Simulation summary

DFT (PBEsol) predicts that AsBa<sub>4</sub>ClSe<sub>2</sub> (space group P2/m, monoclinic) has a lowest optical-branch frequency at the BZ center (negative for an imaginary mode) of 48.87 cm^-1. SevenNet-l3i5 (machine-learned potential) gives Li<sub>3</sub>PTe<sub>4</sub> (space group I-43m, cubic) a lowest optical-branch frequency at the BZ center (negative for an imaginary mode) of -35.91 cm^-1.